Computed values

DFT (r2SCAN) gives LaScGeTe [P42/mmc, No. 131] a compression modulus of 57 GPa.
DFT (r2SCAN) predicts that RbBaCaH3S [P4/nmm] has a compression modulus of 28 GPa.
DFT (PBEsol) gives intermetallic ZrTa2 [I4/mmm, No. 139] a compression modulus of 146 GPa.
r2SCAN+rVV10 predicts that Hf5Pt2Cu3In3Sn2 [P63mc] has a compression modulus of 125 GPa.
r2SCAN+rVV10 predicts that KHf4N5 [R-3m] has a compression modulus of 184 GPa.
DFT (PBEsol) gives CaSn3 [Pm-3m] a compression modulus of 51 GPa.
DFT (r2SCAN) gives CaAlGeN3 [Cc, No. 9] a compression modulus of 165 GPa.
DFT (r2SCAN) predicts that BaNb2O6 [C2221] has a compression modulus of 97 GPa.